When Eu2MoO6 (C2/c, no. 15) is calculated with r2SCAN, the shear modulus is 53 GPa and the Young's modulus is 138 GPa. We ran r2SCAN on CsRbSc4Hf6N12 (Pmma) and found that its shear modulus is 105 GPa and its Young's modulus is 262 GPa. When Sc2Te2Se (R-3m, no. 166) is calculated with r2SCAN, the shear modulus is 17 GPa and the Young's modulus is 41 GPa. We ran r2SCAN on LaB3O6 (lanthanum metaborate) (C2/c, no. 15) and found that its shear modulus is 56 GPa and its Young's modulus is 147 GPa. When CdI2-type palladium ditelluride is calculated with r²SCAN+D4, the shear modulus is 25 GPa and the Young's modulus is 66 GPa. We ran r²SCAN+rVV10 on Pt7AuSb16 (P-1, no. 2) and found that its shear modulus is 63 GPa and its Young's modulus is 159 GPa. We ran r2SCAN on Fe3NiAl4 (Pmma, no. 51) and found that its shear modulus is 98 GPa and its Young's modulus is 242 GPa. When La7Mo8O24 (P1, no. 1) is calculated with r²SCAN+U, the shear modulus is 66 GPa and the Young's modulus is 175 GPa. We ran LDA on Ta6Pd16Al7 (Fm-3m, no. 225) and found that its shear modulus is 74 GPa and its Young's modulus is 197 GPa. When KBaHO (P4/nmm, no. 129) is calculated with r2SCAN, the shear modulus is 21 GPa and the Young's modulus is 52 GPa. When Hf2V4Al3C3 (C2/c, no. 15) is calculated with r2SCAN, the shear modulus is 126 GPa and the Young's modulus is 306 GPa. We ran r2SCAN on CsLiCa2Re2O10 (P4/nmm) and found that its shear modulus is 14 GPa and its Young's modulus is 38 GPa. When RhSnCl5 (P2_12_12_1, no. 19) is calculated with r2SCAN, the shear modulus is 4 GPa and the Young's modulus is 9 GPa. We ran r2SCAN on CaLa4O6 (C2/m, no. 12) and found that its shear modulus is 46 GPa and its Young's modulus is 120 GPa. When La7PdTa7MoO32 (P1, no. 1) is calculated with r2SCAN, the shear modulus is 66 GPa and the Young's modulus is 171 GPa. When YNb2C3 (P-3m1, no. 164) is calculated with r2SCAN, the shear modulus is 177 GPa and the Young's modulus is 426 GPa. We ran r2SCAN on TbRu2P (Pnma, no. 62) and found that its shear modulus is 57 GPa and its Young's modulus is 156 GPa. We ran PBEsol on Hf3C2As2 (R-3m) and found that its shear modulus is 121 GPa and its Young's modulus is 293 GPa. We ran r2SCAN on HgZnGa3As3Se2 (Cc) and found that its shear modulus is 34 GPa and its Young's modulus is 86 GPa. We ran r2SCAN on CsC2As (Cmcm, no. 63) and found that its shear modulus is 27 GPa and its Young's modulus is 66 GPa. When HfNi4Cu (P63mc) is calculated with r2SCAN, the shear modulus is 81 GPa and the Young's modulus is 215 GPa. We ran r2SCAN on TiW7As2 (Pmma, no. 51) and found that its shear modulus is 119 GPa and its Young's modulus is 281 GPa. We ran r²SCAN+rVV10 on Sn3Se2S (Pnma, no. 62) and found that its shear modulus is 20 GPa and its Young's modulus is 49 GPa. We ran r2SCAN on Ta4WNi15 (I4/m) and found that its shear modulus is 108 GPa and its Young's modulus is 284 GPa.